MACE-MPA-0 (machine-learned potential) gives a neutral W vacancy (V_W) in C15 ZrW₂ (tungsten-rich, 24 atoms/cell) a defect formation energy of 3.34 eV.
PBE+D3(BJ) predicts that a neutral Ga vacancy (V_Ga) (site 2 of 2) in InGa₂Al₃N₆ in Cm, No. 8 (36-atom cell, μ_i = μ_i(pure element)) (remark: doubtful: it includes the strain energy of another functional's geometry) has a defect formation energy of 7.11 eV.
vdW-DF-cx gives neutral interstitial H (Hᵢ) in Bi₃As₅ in R3m, No. 160 (bismuth-rich, 32 atoms/cell) (remark: doubtful: it includes the strain energy of another functional's geometry) a defect formation energy of 0.89 eV.
r²SCAN predicts that a neutral Nb vacancy (V_Nb) in NbMoTe₄ in P6̄m2, No. 187 (24-atom cell, μ_i = μ_i(pure element)) (remark: doubtful: it includes the strain energy of another functional's geometry) has a defect formation energy of 2.80 eV.
PBEsol+D3(BJ) predicts that a neutral As vacancy (V_As) in cadmium metaarsenate in P3̄1m, No. 162 (27-atom cell, μ_i = μ_i(pure element)) has a defect formation energy of 12.24 eV.
PET-OMat-S (machine-learned potential) predicts that a neutral N vacancy (V_N) (site 3 of 8) in ordered Si₀.₅Ge₂.₅N₄ in Pm, No. 6 (28-atom cell, μ_i = μ_i(pure element)) has a defect formation energy of 2.29 eV.
GGA-PBEsol predicts that a neutral Zr vacancy (V_Zr) in ZrTaC₂ in P4/mmm, No. 123 (32-atom cell, μ_i = μ_i(pure element)) has a defect formation energy of 7.04 eV.
r2SCAN+rVV10 predicts that a neutral Te vacancy (V_Te) (site 4 of 7) in ScGeBi₃Te₇ in P3m1, No. 156 (36-atom cell, μ_i = μ_i(pure element)) (remark: doubtful) has a defect formation energy of 1.56 eV.
GGA-PBE predicts that a neutral Al vacancy (V_Al) in ordered Ga₀.₅Al₀.₅N in P3m1, No. 156 (36-atom cell, μ_i = μ_i(pure element)) has a defect formation energy of 8.78 eV.
LDA gives a neutral Pb vacancy (V_Pb) in MgPbI₄ in P3̄m1, No. 164 (24-atom cell, μ_i = μ_i(pure element)) (remark: doubtful: it includes the strain energy of another functional's geometry) a defect formation energy of 3.38 eV.
GGA-PBEsol predicts that a neutral V vacancy in A15 V3Si in Pm-3n (32-atom cell, Si-rich) has a defect formation energy of 1.69 eV.
PBEsol+D3 gives a neutral P vacancy (V_P) (site 4 of 4) in ordered GaP₀.₈As₀.₂ in Cm, No. 8 (30-atom cell, μ_i = μ_i(pure element)) (remark: doubtful: it includes the strain energy of another functional's geometry) a defect formation energy of 3.40 eV.